{"compound": "GaBSb2", "space_group": "R3m", "system": "(11-20) surface, 4.0 Å film", "method": "SevenNet-0 (machine-learned potential)", "surface energy σ [J/m^2]": 0.3}
{"compound": "Cr2I3Br3", "system": "freestanding sheet", "method": "RPBE+U", "remark": "doubtful", "electron affinity χ [eV]": 5.0}
{"compound": "ZnMn2Se4", "space_group": "Fd-3m, #227", "method": "MACE-MPA-0 (machine-learned potential)", "volume [Å3/atom]": 22}
{"compound": "ZrTi4N5", "space_group": "I4/m, #87", "system": "(001) facet, t_film = 6.5 Å", "method": "GGA-PBEsol", "mean nearest-neighbour distance [Å]": 2.050, "slab thickness between the outermost nuclei [Å]": 4.509, "minimum atomic pair distance r_min [Å]": 1.990}
{"compound": "AgCuIn4", "space_group": "I422, #97", "system": "(100) facet, t_film = 10.2 Å", "method": "r²SCAN", "surface energy σ [J/m^2]": 0.6}
{"compound": "W2MoReSe8", "space_group": "Pmm2", "system": "Cl substituting for Se (site 1 of 4), 1 in 16", "method": "r2SCAN+D3(BJ)", "substitution energy [eV]": 0.9}
{"compound": "Bi2In2As3Br3", "system": "neutral Br vacancy (site 3 of 3) in a sheet, 20-atom cell, from the pure elements", "method": "r²SCAN", "remark": "doubtful: it includes the strain energy of another functional's geometry", "ΔE_f [eV]": 1.7}
{"compound": "Pt3ZnSO5", "space_group": "Pm, #6", "method": "r²SCAN", "remark": "doubtful: it includes the strain energy of another functional's geometry", "ΔH_mix relative to Pt3ZnO6 (Cmmm) and Pt3ZnS6 (Cmmm) [meV atom⁻¹]": 34.00}
{"compound": "orthorhombic Ta3N5", "system": "(001) facet, t_film = 10.3 Å", "method": "PBE0@PBE", "electron affinity χ [eV]": 2.8}
{"compound": "SrCaW2O8", "space_group": "I-4, #82", "method": "SevenNet-l3i5 (machine-learned potential)", "volume [Å3/atom]": 14}
{"compound": "C", "system": "B_C in a sheet, 3.12% B-doped", "method": "GGA-PBE", "z_max − z_min of the atomic positions [Å]": 0.000, "average distance from the dopant site to its 3 nearest neighbors [Å]": 1.494, "change in the in-plane area per atom [%]": 1.046}
{"compound": "In2AlN3", "space_group": "P3m1, #156", "system": "Va_N⁰ (site 2 of 6), 48-atom supercell", "method": "GGA-PBE", "average outward relaxation of the first-neighbor shell around the defect [Å]": 0.068, "largest displacement magnitude among host-lattice atoms [Å]": 0.294}
{"compound": "PbSiGe2", "space_group": "Pmn21, #31", "system": "Va_Pb⁰, 32-atom supercell", "method": "r2SCAN+rVV10+SOC", "D(E) averaged from about 0.4 eV below to about 0.4 eV above E_F [states/eV per atom]": 0.240}
{"compound": "K2HgO2", "space_group": "I4/mmm, #139", "system": "Al_Hg, 1 of 5 replaced", "method": "GGA-PBEsol", "unit-cell edge length a [Å]": 3.885, "c-axis length [Å]": 13.81, "average distance from the dopant site to its 2 nearest neighbors [Å]": 1.693, "atomic volume change ΔΩ/Ω_0 [%]": -1.353}
{"compound": "GeSiC2", "space_group": "R3m, #160", "system": "(11-20) facet, t_film = 4.7 Å", "method": "GGA-PBE", "calculated VBM–CBM gap [eV]": 0.0}
{"compound": "Hf2CoNi2PtSi4", "space_group": "Cm, #8", "method": "GGA-PBE", "remark": "doubtful: it includes the strain energy of another functional's geometry", "formation energy [eV atom⁻¹]": -0.7}